Simulation summary

Formula, Space group, System, Theory, "Seebeck coefficient α (no doping, 900 K) [μV/K]"
ilmenite-type CuVO₃, R3̄, "temperature: 900, bands: hse06", "Boltzmann transport at a constant relaxation time (r2SCAN's bands fitted to HSE06's, with spin-orbit coupling)", -248
Ge1 Te1, Pnma, "temperature: 900, bands: hse06", "Boltzmann transport at a constant relaxation time (r2SCAN's bands fitted to HSE06's, with spin-orbit coupling)", -105